Simulation summary

- NbIrAl2 (P4/mmm): RPA@r2SCAN formation energy -0.67 eV per atom
- Al2GeTe (I-42d): SCAN hole mass (harmonic mean over directions) 0.218 m_e